DFT results

According to SevenNet-l3i5 (machine-learned potential), Ti₂RuPtGa₂ (space group P-6m2, #187) has a C11 of 190.4 GPa, a C12 of 207.8 GPa, a C13 of 109.8 GPa, a C33 of 215.6 GPa and a C44 of -4.35 GPa.

According to MACE-MPA-0 (machine-learned potential), NaKSeS (space group P3m1, #156) (remark: doubtful: the cell is unstable against strain in DFT) has a C11 of 37.97 GPa, a C12 of 23.84 GPa, a C13 of 0.24 GPa, a C33 of 53.25 GPa and a C44 of -0.29 GPa.

At the rVV10 level, PtSnO (space group P3m1) (remark: doubtful: the cell is unstable against strain in DFT) shows a C11 of 120.0 GPa, a C12 of 101.2 GPa, a C13 of 46.16 GPa, a C33 of 70.54 GPa and a C44 of -25.36 GPa.

According to MACE-MPA-0 (machine-learned potential), NaAlS2 (space group I-4m2) has a C11 of 122.4 GPa, a C12 of 9.34 GPa, a C13 of 17.67 GPa, a C33 of 79.53 GPa and a C44 of -2.69 GPa.

At the PET-OMat-S (machine-learned potential) level, HfGa₇ (space group Fm-3m, #225) shows a C11 of 92.64 GPa, a C12 of 100.0 GPa and a C44 of 7.07 GPa.

At the GGA-PBEsol level, WZrTa2Ge2 (space group I4mm) (remark: doubtful: the cell is unstable against strain in DFT) shows a C11 of 187.3 GPa, a C12 of 208.9 GPa, a C13 of 121.2 GPa, a C33 of 369.5 GPa and a C44 of 38.88 GPa.

According to PET-OMat-S (machine-learned potential), Mo₂AlC (space group R-3m, #166) has a C11 of 247.6 GPa, a C12 of 74.82 GPa, a C13 of 143.5 GPa, a C33 of 272.5 GPa and a C44 of -8.91 GPa.

According to SevenNet-0 (machine-learned potential), LaAuO (space group P4/nmm, #129) has a C11 of 106.2 GPa, a C12 of 40.12 GPa, a C13 of 61.39 GPa, a C33 of 103.3 GPa and a C44 of -7.02 GPa.

At the PET-MAD-S 1.6 (machine-learned potential) level, Ir₂Zn₃ (space group R-3m, #166) shows a C11 of 277.9 GPa, a C12 of 137.8 GPa, a C13 of 109.9 GPa, a C33 of 259.7 GPa and a C44 of 33.08 GPa.

At the GGA-PBEsol level, SrCu₂Te₂ (space group P-3m1, #164) (remark: doubtful: the cell is unstable against strain in DFT) shows a C11 of 86.65 GPa, a C12 of 45.16 GPa, a C13 of 35.36 GPa, a C33 of 86.97 GPa and a C44 of -71.16 GPa.

According to PET-OMat-S (machine-learned potential), RhCu₂Al (space group F-43m, #216) has a C11 of 155.1 GPa, a C12 of 164.7 GPa and a C44 of 95.49 GPa.

At the MACE-MPA-0 (machine-learned potential) level, PtAgCu₂ (space group Fm-3m, #225) shows a C11 of 137.6 GPa, a C12 of 137.7 GPa and a C44 of 86.90 GPa.

According to PET-MAD-S 1.6 (machine-learned potential), Pb2Be4S3Se3 (space group P3m1) has a C11 of 104.9 GPa, a C12 of 30.77 GPa, a C13 of 26.95 GPa, a C33 of 98.39 GPa and a C44 of -39.91 GPa.

At the HSE06 level, Ni₃Ag (space group Pm-3m, #221) (remark: doubtful: the run may have ended in a false, metastable or unconverged electronic or spin state) shows a C11 of 99.51 GPa and a C12 of 231.0 GPa.

At the PET-OMat-S (machine-learned potential) level, KNa₂BP₂ (space group I4/mmm, #139) (remark: doubtful: the cell is unstable against strain in DFT) shows a C11 of 39.70 GPa, a C12 of 5.76 GPa, a C13 of 18.16 GPa, a C33 of 59.22 GPa and a C44 of -4.26 GPa.

According to GGA-PBEsol, WCo₂GeSi₂ (space group P4mm, #99) (remark: doubtful: the cell is unstable against strain in DFT) has a C11 of 206.0 GPa, a C12 of 270.9 GPa, a C13 of 186.8 GPa, a C33 of 283.2 GPa and a C44 of 55.22 GPa.